Task: estimate the r2SCAN meta-GGA result for ordered Cs0.5Na0.5Mg0.75Cd0.25Sb [Cm, no. 8].
Answer: average nearest-neighbor distance around Cd (CN = 7) 3.025 angstrom and average nearest-neighbor distance around Mg (CN = 7) 3.018 angstrom

Task: estimate the r2SCAN meta-GGA result for ordered KNaZn0.5Cd1.5BiSb [Cm, no. 8].
Answer: average nearest-neighbor distance around Cd (CN = 7) 3.116 angstrom and average nearest-neighbor distance around Zn (CN = 7) 3.079 angstrom